DFT results

## V3GaC (space group #221)
r2SCAN results
remark: doubtful
bulk elastic modulus: 204 GPa

## CaZnGe (space group #194)
SevenNet-l3i5 (machine-learned potential) results
bulk elastic modulus: 52 GPa

## K2ZnCoH6 (space group #164)
PBEsol results
bulk elastic modulus: 29 GPa

## Ni6PdCo (space group #123)
MACE-MPA-0 (machine-learned potential) results
bulk elastic modulus: 205 GPa

## CsGeBiI6 (space group P-31m)
MACE-MPA-0 (machine-learned potential) results
bulk elastic modulus: 8 GPa

## Mg2HgS2Te (space group #44), keeping the Cd2HgS2Te lattice
MACE-MPA-0 (machine-learned potential) results
bulk elastic modulus: 32 GPa

## HfZr2NbS8 (space group I4/mmm)
MACE-MPA-0 (machine-learned potential) results
bulk elastic modulus: 104 GPa

## Ni2CuTi5 (space group #44)
PBEsol results
bulk elastic modulus: 145 GPa

## Zr2Co3NiSi4 (space group #21)
PBEsol results
bulk elastic modulus: 196 GPa

## Fe6PtNi (space group #225)
PBEsol results
bulk elastic modulus: 154 GPa

## Rh5Ni (space group #65)
SevenNet-0 (machine-learned potential) results
bulk elastic modulus: 266 GPa

## NaVN2 (space group #227)
PET-MAD-S 1.6 (machine-learned potential) results
bulk elastic modulus: 110 GPa

## PbTa7O9 (space group #123)
PBEsol results
bulk elastic modulus: 234 GPa

## HfRh (space group #123), keeping the TaRh lattice
PBEsol results
remark: doubtful
bulk elastic modulus: 270 GPa

## Mn4Co2PbSi (space group #115)
PET-OMat-S (machine-learned potential) results
remark: doubtful: it relaxed to a cell whose proportions differ from the given one's by over 8%
bulk elastic modulus: 87 GPa

## Pt2PbGa2 (space group #194)
r2SCAN results
bulk elastic modulus: 114 GPa

## Rb2TiClBr5 (space group #107)
PBEsol results
bulk elastic modulus: 13 GPa

## SrNbB4 (space group P6/mmm)
r2SCAN results
bulk elastic modulus: 180 GPa

## Mo2CrMn (space group #225)
HSE06 results
bulk elastic modulus: 286 GPa

## Nb2V3Mo (space group #166)
PBEsol results
bulk elastic modulus: 211 GPa

## Al6N3PAs2 (space group #156)
PET-OMAD-S (machine-learned potential) results
bulk elastic modulus: 104 GPa

## CoIn2 (space group #225)
HSE06 results
remark: doubtful: a missing or small moment may come from starting with too little spin, or none
bulk elastic modulus: 96 GPa

## BaSrGe2Se4 (space group P2/m)
PET-MAD-S 1.6 (machine-learned potential) results
bulk elastic modulus: 50 GPa

## La2GaAl4Si (space group Amm2)
r2SCAN results
bulk elastic modulus: 70 GPa

## Mn2CoGe (space group #123)
MACE-MPA-0 (machine-learned potential) results
bulk elastic modulus: 129 GPa

## Mo4GeC2As (space group #187)
MACE-MPA-0 (machine-learned potential) results
bulk elastic modulus: 235 GPa

## CoNi12Ag3 (space group #123)
r2SCAN results
bulk elastic modulus: 185 GPa

## Ag3Sn5 (space group #47)
PET-MAD-S 1.6 (machine-learned potential) results
bulk elastic modulus: 56 GPa

## Zr3Mo5 (space group Im-3m)
SevenNet-l3i5 (machine-learned potential) results
bulk elastic modulus: 180 GPa

## BaMgZn2 (space group #160)
PBEsol results
bulk elastic modulus: 32 GPa

## Mg4PdHg2 (space group #166), keeping the Mg4PdZn2 lattice
HSE06 results
bulk elastic modulus: 82 GPa

## Zr2Ti2Zn (space group Cmmm), on the lattice of Zr2Ti2Ag
PET-OMat-S (machine-learned potential) results
bulk elastic modulus: 78 GPa